* Li2MgS2 (R3m): r²SCANh calculated band gap Eg 4.67 eV
* Zn4KSbAs2 (R-3m, No. 166): PBE cell volume per atom 24.2 Å³ per atom
* Hf4SnB4S (P-6m2): PBE density 10.97 g cm⁻³, energy above the convex hull of competing phases 20 meV/atom, cohesive energy 6.65 eV per atom, DOS at the Fermi level 0.19 per eV per atom
* Sr2NiReO6 (I4/m): r²SCAN+U+rVV10 (remark: the magnetic order is undecided) maximum local moment m_max 1.72 Bohr magnetons, saturation magnetic polarisation Js 0.29 T, magnitude of the spin polarisation P at the Fermi energy 100 %, energetic preference for ferromagnetism over the lowest-lying alternative ordering 1.7 meV per magnetic atom